Computed values

Na2MnGeS4 in I-4 by r2SCAN+rVV10 => CBM effective mass 2.14 m₀
monoclinic Al2ZnSeS3 in No. 8 by PBEsol+D3 (remark: doubtful: it includes the strain energy of another functional's geometry) => enthalpy of mixing ΔH_mix from the P-42m end members ZnAl2Se4 and ZnAl2S4 4.588 meV per atom